Simulation summary

ordered K0.5Na0.5CdBi (space group P4mm); HSE06 hybrid DFT; ΔEf: -0.35 eV per atom
LaAu5 (space group P6/mmm); HSE06 hybrid DFT; ΔEf: -0.47 eV per atom
Hf3TiN4 (space group Pmmm); AM05; ΔEf: -2.02 eV per atom
ordered InAl0.5Ga0.5BSb3 (space group P1); GGA-PBEsol; ΔEf: 0.17 eV per atom